Calculated properties

## Ag2MgGeTe4 in I-42m, interstitial H
r2SCAN+rVV10, against HSE06's band edges results
formation energy of interstitial H⁺ with the Fermi level at the valence band maximum: 1.20 eV

## germanium monosulfide (GeS) in Ama2, No. 40, H in an interstitial position (Hᵢ)
r2SCAN+rVV10, against HSE06's band edges results
formation energy of interstitial H⁺ with the Fermi level at the valence band maximum: 0.54 eV

## CsZnIn₂As₃ in P4₂/mmc, No. 131, H in an interstitial position (Hᵢ)
r2SCAN+rVV10, against HSE06's band edges results
formation energy of interstitial H⁺ with the Fermi level at the valence band maximum: 1.18 eV

## CsSnSe2S in P-1, interstitial H
the study of a defect (r2SCAN+rVV10, against HSE06's band edges) results
formation energy of interstitial H⁺ with the Fermi level at the valence band maximum: -0.01 eV
defect formation energy E_f (EF at midgap, most favorable chemical potentials): 0.99 eV